DFT results

When Rb2MgI3Cl (space group Immm) is calculated with DFT (LDA) (remark: doubtful: the cell and its end members may not have kept one structure), the excess enthalpy over a mechanical mixture of I4/mmm Rb2MgI4 and I4/mmm Rb2MgCl4 is -17.94 meV/atom.
We ran MACE-MPA-0 (machine-learned potential) on Rb2MgI2Cl2 (space group I4/mmm) (remark: doubtful: the cell and its end members may not have kept one structure) and found that its excess enthalpy over a mechanical mixture of I4/mmm Rb2MgI4 and I4/mmm Rb2MgCl4 is 59.03 meV/atom.